* bare amorphous HfO2, surface Hf atom (bonded to 5 O, and to S of the adsorbate; 1.7 Å below the adsorbate-free surface's top heavy atom) beside reacted H2S (split into SH (on Hf) and H (on O)), coverage 0.84 per nm²: r2SCAN on r2SCAN+rVV10 geometries (remark: one small patch, and a learned potential made the glass; other products may be lower) ground-state Bader charge of Hf 2.55 e, atoms-in-molecules (AIM) charge on Hf with the core vacancy present and its charge counted 2.61 e